Calculated properties

crystal, system, theory, shortest non-bonded adsorbate O to surface Cl distance [Å]
W(CO)6 on Si(111) whose top Si atoms each carry one Cl, 0.87 intact molecules per nm², r²SCAN+rVV10, 3.31